DFT results

At the HSE06 on r2SCAN geometries level, a Zn atom (bonded to 4 O; 2.95 Å from the defect) at an O vacancy (charge +2; the missing O was bonded to 1 In, 1 Ga and 1 Zn; nearest metals In at 2.1 Å, Zn at 2.2 Å, Ga at 2.4 Å, Zn at 2.9 Å and Zn at 3.0 Å) in amorphous-phase InGaZnO4 (remark: such values missed their lab check; a learned potential made the glass) shows a ⁶⁷Zn quadrupole coupling C_Q (eQV_zz/h) of 23.4 MHz.